First-principles data

PBE+D3(BJ) gives monoclinic Bi4AsTeSe3Br in Cm an energy of mixing ΔE_mix (reference states: Bi4AsTe4Br and Bi4AsSe4Br, both in space group C2/m) of 3.915 meV atom⁻¹.